crystal  space group  case  method  remark  average Fermi velocity [×10⁵ m/s]
Ta$_{4}$Pd$_{3}$Te$_{16}$  C2/m  crystal structure from r²SCAN, cell edges b, c, a in order of increasing length  LAK  without dispersion, so weakly bound layers or chains may lie too far apart  3.79